Calculated properties

With HSE06, we obtain for MnNi2Ga (space group Fm-3m) a theoretical bandgap energy of 0.00 eV. Experimentally, MnNi2Ga (phase not stated) has a band gap of 0 eV (metallic, no gap).

With optB86b-vdW, we obtain for LuAl (space group No. 221) (under uniaxial strain of +1.6% in the [001] direction) a theoretical bandgap energy of 0.00 eV.

Calculations on MoPt2 (space group No. 71) (under uniaxial strain of -1% in the [010] direction) with HSE06 yield a theoretical bandgap energy of 0.00 eV.

With r2SCAN+SOC, we obtain for CsRbNa2SeTe (space group No. 99) a theoretical bandgap energy of 2.34 eV.

Calculations on Ga3PAs2 (space group I-4m2) (+2.4% biaxial strain in the (001) plane) with LDA (VWN) yield a theoretical bandgap energy of 0.31 eV.

Calculations on Ba2Ag2SeTeF2 (space group No. 99) ((100)-plane biaxial strain: +3%) with DD-RSH-CAM yield a theoretical bandgap energy of 2.54 eV.

With PBE0, we obtain for CsLiAg2Br4 (space group No. 23) a theoretical bandgap energy of 4.09 eV.

With LDA, we obtain for AgLa2C3O9F (space group P-6m2) a theoretical bandgap energy of 2.84 eV.

Calculations on Cd5In2S8 (space group No. 119) with GGA-PBEsol yield a theoretical bandgap energy of 1.14 eV.

With PBEsol+U, we obtain for Mg2CdZnSeS3 (space group No. 8) a theoretical bandgap energy of 2.11 eV.

Calculations on Ir4P4TeS3 (space group R3) with r2SCAN0 yield a theoretical bandgap energy of 2.92 eV.

With HSE06, we obtain for Au2InGaTe4 (space group No. 121) (in the unit cell of Ag2InGaTe4) a theoretical bandgap energy of 0.00 eV.

Calculations on β-Y2Si2O7 (space group C2/m) (+2% biaxial strain in the (001) plane, other dimensions held) with HSE06 yield a theoretical bandgap energy of 6.32 eV.

Calculations on Al4N2PAs (space group No. 121) with HSE06 yield a theoretical bandgap energy of 0.00 eV.

Calculations on LiScAuGa (space group No. 216) (in the unit cell of LiScAuAl) with MS2 yield a theoretical bandgap energy of 0.37 eV.

With WC, we obtain for Cs2P2SO5 (space group No. 44) ((001) biaxial strain, ε_∥ = +2%, ε_⊥ = 0) a theoretical bandgap energy of 4.15 eV.

With r²SCAN, we obtain for Fe2Rh6AlGa3 (space group No. 107) a theoretical bandgap energy of 0.00 eV.

With HSE06, we obtain for PbSO (space group No. 18) a theoretical bandgap energy of 0.00 eV.

Calculations on MgCdZn2Te4 (space group No. 156) with B3PW91 yield a theoretical bandgap energy of 2.11 eV.

With HSE06, we obtain for Ruddlesden-Popper Ba2SnO4 (space group I4/mmm) a theoretical bandgap energy of 4.34 eV.

With DD-r2SCANH, we obtain for RbICl2 (space group P63/mmc) a theoretical bandgap energy of 5.46 eV.

With HSE06, we obtain for MnCo5Sb (space group No. 123) a theoretical bandgap energy of 0.00 eV.

Calculations on PtZnF4 (space group I-4) with WC yield a theoretical bandgap energy of 0.40 eV.

With GW (G₀W₀@PBE), we obtain for Ga3P2As (space group No. 156) (in the unit cell of Al3P2As) a theoretical bandgap energy of 1.69 eV.

Calculations on AlVCl6 (space group No. 148) with r²SCAN yield a theoretical bandgap energy of 0.66 eV.

With GGA-PBEsol, we obtain for LaTlSe2 (space group No. 166) (in the unit cell of SmTlSe2) a theoretical bandgap energy of 1.12 eV.

Calculations on Na2Au2Ba2TeSe3 (space group No. 1) with r²SCAN yield a theoretical bandgap energy of 2.27 eV.

With HSE06, we obtain for Sr3CdIn6O12Te (space group No. 160) a theoretical bandgap energy of 2.04 eV.

Calculations on zinc-blende ZnS ((110)-plane biaxial strain: -0.8%) with DD-RSH-CAM yield a theoretical bandgap energy of 4.06 eV. When unstrained ZnS (cubic, F-43m) is measured, the band gap is 3.68 eV (298 K).

With HISS, we obtain for Ga2NSb (space group No. 26) (under uniaxial strain of +1.2% in the [100] direction) a theoretical bandgap energy of 0.00 eV.

With r²SCAN, we obtain for Hg3ZnSe4 (space group R3m) a theoretical bandgap energy of 0.00 eV.

Calculations on ZnCd4SSe4 (space group Imm2) (+3% shear strain between [100] and [010]) with HSE06 yield a theoretical bandgap energy of 1.60 eV.